{"formula": "WC", "sg": "P-6m2, #187", "case": "freestanding 0.71 nm (0001) film, 5-atomic-layer slab, W termination on both surfaces, ordered F overlayer adsorbed on the upper one at a coverage of 6.8 atoms/nm²", "xc": "PBEsol on rescaled r2SCAN geometries", "remark": "not checked against measurements", "adsorption energy per F atom relative to ½ F2 (negative = bound, no ZPE) [eV]": -3.78}